{"compound": "In₄Se₃S", "space_group": "P3m1, trigonal", "method": "PBE+D3(BJ)", "cell parameter a [angstrom]": 3.995, "lattice constant c [angstrom]": 16.61, "crystal density [g/cm3]": 5.266, "mean distance to the closest neighbouring atom [angstrom]": 2.629}
{"compound": "SnGeTe2", "space_group": "Pm", "system": "+3% biaxial strain in the (001) plane", "method": "GGA-PBE", "cell parameter a [angstrom]": 4.666, "b-axis length [angstrom]": 4.495, "lattice constant c [angstrom]": 6.301, "crystal density [g/cm3]": 5.623, "mean distance to the closest neighbouring atom [angstrom]": 2.908, "shortest Ge–neighbor distance in the first coordination shell [angstrom]": 2.834}